According to DFT-r2SCAN, (100) cleavage through a layer of substitutional Fe on Mo sites in Mo (Im-3m) (1 Fe per 4 primitive in-plane unit cells (planar density 2.52 × 10¹⁴ cm⁻²), electrically neutral cell, fracture plane between layers initially 1.58 Å apart) (remark: r2SCAN probably overstates the clean faces' magnetism) has a cleavage stress σ at an opening of 0.25 Å (unrelaxed) of 29.0 GPa, a cleavage stress σ at an opening of 0.45 Å (unrelaxed) of 39.1 GPa, a cleavage stress σ at an opening of 0.65 Å (unrelaxed) of 41.3 GPa, a cleavage stress σ at an opening of 0.9 Å (unrelaxed) of 38.6 GPa and a cleavage stress σ at an opening of 1.4 Å (unrelaxed) of 27.1 GPa.
According to DFT-r2SCAN, (311) cleavage of Rh (Fm-3m) (cleaved between atomic layers spaced 1.15 Å apart) (remark: r2SCAN probably overstates the clean faces' magnetism) has a cleavage stress σ at an opening of 0.15 Å (unrelaxed) of 19.4 GPa, a cleavage stress σ at an opening of 0.3 Å (unrelaxed) of 29.1 GPa, a cleavage stress σ at an opening of 0.45 Å (unrelaxed) of 32.7 GPa, a cleavage stress σ at an opening of 0.54 Å (unrelaxed) of 33.2 GPa, a cleavage stress σ at an opening of 0.6 Å (unrelaxed) of 33.0 GPa and a cleavage stress σ at an opening of 0.8 Å (unrelaxed) of 31.2 GPa.
According to DFT-r2SCAN, cleavage through a sheet of Sn on Ge sites in the (111) plane of Ge (Fd-3m) (1.79 Sn per nm² or 1 per 4 primitive cells of the plane, neutral cell, cut between atomic planes 2.46 Å apart) has a cleavage stress σ at an opening of 2.2 Å (unrelaxed) of 2.28 GPa.
According to DFT-r2SCAN, cleavage on the (10-10) plane of GaP (P63mc) (wurtzite structure, cut between atomic planes 2.22 Å apart, with Ga and P outermost on both sides) has a cleavage stress σ at an opening of 0.15 Å (unrelaxed) of 10.6 GPa, a cleavage stress σ at an opening of 0.3 Å (unrelaxed) of 16.1 GPa, a cleavage stress σ at an opening of 0.45 Å (unrelaxed) of 18.3 GPa, a cleavage stress σ at an opening of 0.55 Å (unrelaxed) of 18.6 GPa, a cleavage stress σ at an opening of 0.6 Å (unrelaxed) of 18.5 GPa and a cleavage stress σ at an opening of 0.8 Å (unrelaxed) of 17.0 GPa.
At the DFT-r2SCAN level, (0001) cleavage of Hf (P63/mmc) (cleaved between atomic layers spaced 2.52 Å apart) (remark: r2SCAN probably overstates the clean faces' magnetism) shows a cleavage stress σ at an opening of 1.4 Å (unrelaxed) of 17.6 GPa, a cleavage stress σ at an opening of 1.9 Å (unrelaxed) of 11.3 GPa, a cleavage stress σ at an opening of 2.6 Å (unrelaxed) of 5.26 GPa and a cleavage stress σ at an opening of 3.6 Å (unrelaxed) of 1.48 GPa.
According to DFT-r2SCAN, (110) cleavage of Pt2Si (I4/mmm) (cleavage between adjacent Pt and Si planes spaced 1.39 Å apart) has a cleavage stress σ at an opening of 0.15 Å (unrelaxed) of 19.8 GPa, a cleavage stress σ at an opening of 0.3 Å (unrelaxed) of 30.3 GPa, a cleavage stress σ at an opening of 0.38 Å (unrelaxed) of 31.4 GPa, a cleavage stress σ at an opening of 0.45 Å (unrelaxed) of 31.0 GPa, a cleavage stress σ at an opening of 0.6 Å (unrelaxed) of 29.1 GPa and a cleavage stress σ at an opening of 0.8 Å (unrelaxed) of 25.5 GPa.